First-principles data

According to r²SCAN+U, the orthorhombic FeLaCaO4(100) surface (space group Cmc21) (remark: may be polar) has a surface energy of 1.9 J/m2.
At the r2SCAN level, the tetragonal In2Cd2Pd5(109) surface (space group I4/mmm) shows a surface energy of 1.1 J/m2.
According to r2SCAN, the (116) surface of CuAlGeSiAs4 (space group I-4) (remark: may be polar) has a surface energy of 0.9 J/m2.
According to r2SCAN, the (01-11) surface of Ca2Mg2Cu6Zn9 (space group R-3m) has a surface energy of 1.1 J/m2.
At the r²SCAN+rVV10 level, the monoclinic SnCdAgCs4Sb(130) surface (space group Cm) (remark: may be polar) shows a surface energy of 0.4 J/m2.
At the r2SCAN level, the (11-23) surface of KIO3 (space group R3c) shows a surface energy of 0.3 J/m2.
At the PBEsol level, the monoclinic Fr2SiO3(31-2) surface (space group C2/m) (remark: perhaps lowered by a distortion) shows a surface energy of 0.3 J/m2.
At the r²SCAN+rVV10 level, the rhombohedral Cu6NaKS4(0001) surface (space group R-3m) shows a surface energy of 0.4 J/m2.
According to r2SCAN, the orthorhombic Be2Ge3O8(010) surface (space group Pmn21) has a surface energy of 0.6 J/m2.
At the r²SCAN+rVV10 level, the (11-23) surface of CsLaCd2Te2S2 (space group R-3m) (remark: perhaps lowered by a distortion) shows a surface energy of 0.4 J/m2.
At the r²SCAN+rVV10 level, the tetragonal SiSF8(211) surface (space group P-4) shows a surface energy of 0.1 J/m2.
According to r²SCAN+rVV10, the (11-22) surface of GaAl3As4 (space group P63mc) (remark: may be polar) has a surface energy of 1.1 J/m2.